Calculated properties

* orthorhombic VOBr<sub>2</sub> [No. 71], nanosheet, layer count 3: LDA+U magnetic moment per atom 0.2 μB/atom
* monoclinic FeCo<sub>4</sub>Ni<sub>8</sub> [No. 12], (100) facet, thickness t = 11.7 Å: DFT-PBEsol magnetic moment per atom 1.1 μB/atom
* CoNiCu [P4/nmm], (100) surface, 6.2 Å film: hybrid DFT (HSE06) magnetic moment per atom 0.9 μB/atom
* tetragonal Mn<sub>2</sub>Au<sub>3</sub>Al [No. 99], (110) facet, thickness t = 9.5 Å: MS-PBEl magnetic moment per atom 1.5 μB/atom
* PtNi2, (010) film, about 11 Å thick, with Fe for the outermost Ni: DFT-PBEsol magnetic moment per atom 1.0 μB/atom
* HoB12 [Fm-3m]: DFT (r2SCAN) magnetic moment per atom 0.3 μB/atom
* TaCrP [P-62m]: rMS-RPBEl magnetic moment per atom 0.0 μB/atom
* tetragonal TiCo<sub>8</sub> [No. 139]: DFT-PBEsol magnetic moment per atom 1.1 μB/atom